Computed values

ZnCa₂P₂ in #36; r²SCAN; highest longitudinal piezoelectric constant e 0.84 C m⁻²; largest longitudinal piezoelectric charge coefficient 17.9 pC/N; largest shear piezoelectric modulus d 26.6 pC/N; absolute hydrostatic piezoelectric constant dh 4.0 pC/N; highest longitudinal piezoelectric coefficient g 108 mV m/N; highest electromechanical coupling constant K² (thickness mode) 6.0 %